PBEsol gives tetragonal Rb₂MnSnS₄ (space group I-42m) a bulk elastic modulus of 25 GPa.

PBEsol predicts that monoclinic PbSn₄S₅ (space group C2/m) has a bulk elastic modulus of 60 GPa.

PBEsol gives monoclinic IrPdIn (space group C2/m) a bulk elastic modulus of 199 GPa.

HSE06 predicts that tetragonal BaSrPdO₂Se (space group I4/mmm) has a bulk elastic modulus of 73 GPa.

PET-MAD-S 1.6 (machine-learned potential) gives monoclinic InAl₃AsPSb₂ (space group Cm) a bulk elastic modulus of 59 GPa.

HSE06+D3(BJ) gives CuPS4 (space group P-1) a bulk elastic modulus of 20 GPa.

rVV10 predicts that Ti2MoWS2Te6 (space group Cm) has a bulk elastic modulus of 39 GPa.

PBEsol gives rhombohedral MgCd₂ZnO₄ (space group R3m) a bulk elastic modulus of 113 GPa.

PBEsol gives cubic Au₃Rh (space group Pm-3m) a bulk elastic modulus of 197 GPa.

BEEF-vdW predicts that monoclinic PbCdSn₂Se₄ (space group P2/m) has a bulk elastic modulus of 46 GPa.

PET-OMAD-S (machine-learned potential) predicts that hexagonal Zr₂AgZn₆ (space group P6/mmm) has a bulk elastic modulus of 95 GPa.

PBEsol gives tetragonal Rh₂ZnAl (space group P4/mmm) a bulk elastic modulus of 208 GPa.

PBEsol gives BaZnAsH (space group P4/nmm) a bulk elastic modulus of 47 GPa.

PBEsol predicts that orthorhombic Cd₂HgZnSe₄ (space group Amm2) has a bulk elastic modulus of 54 GPa.

PBEsol gives orthorhombic Ti₂RuAl (space group Immm) a bulk elastic modulus of 158 GPa.

HSE06 predicts that V3Pd2 (space group I4/mmm) has a bulk elastic modulus of 194 GPa.

PBEsol predicts that tetragonal V₄Fe₃Co₃Al₂ (space group I4/mmm) has a bulk elastic modulus of 218 GPa.

PBEsol gives Hf2NbGe (space group P4/mmm) a bulk elastic modulus of 139 GPa.

PBEsol predicts that PtAg2Zn3 (space group P4/mmm) has a bulk elastic modulus of 134 GPa.

PET-OMAD-S (machine-learned potential) predicts that inverse perovskite Sc₃InC has a bulk elastic modulus of 99 GPa.

PET-OMAD-S (machine-learned potential) predicts that tetragonal SrScSb (space group P4/nmm) has a bulk elastic modulus of 43 GPa.

WC predicts that hexagonal BaCdSn (space group P6₃mc) has a bulk elastic modulus of 40 GPa.

PBEsol predicts that hexagonal Ba₅SrB₂P₂O₆ (space group P-6m2) has a bulk elastic modulus of 49 GPa.

PET-OMAD-S (machine-learned potential) gives monoclinic B₄As₃P (space group Cm) a bulk elastic modulus of 137 GPa.

PBEsol predicts that tetragonal MgRh₂Al (space group P4/mmm) has a bulk elastic modulus of 172 GPa.

LDA predicts that cubic CaLaAuCu (space group F-43m) has a bulk elastic modulus of 70 GPa.

PET-OMat-S (machine-learned potential) gives hexagonal AlNi₂Cu₃ (space group P6/mmm) a bulk elastic modulus of 144 GPa.

In the lab, MgSiO3 (perovskite, Pnma) shows a bulk modulus of 260 GPa (isothermal, pressure derivative assumed 4.0, static compression). r²SCAN predicts that LiNbO3-type MgSiO₃ has a bulk elastic modulus of 246 GPa.

PET-OMat-S (machine-learned potential) predicts that B3N2P (space group I-4m2) has a bulk elastic modulus of 255 GPa.

PET-OMAD-S (machine-learned potential) predicts that Li2ZnSnS4 (space group I-42m) has a bulk elastic modulus of 44 GPa.

PBEsol predicts that tetragonal Li₂ScAlO₄ (space group I-42m) has a bulk elastic modulus of 90 GPa.

r²SCAN predicts that CdAlBiS (space group R3m) has a bulk elastic modulus of 49 GPa.